crystal  space group  method  bulk modulus B [GPa]
Sc3Ir2Zn intermetallic  P4/mmm  PET-OMAD-S (machine-learned potential)  124
Zn4STeSe2  Pm  Stillinger-Weber (force field)  80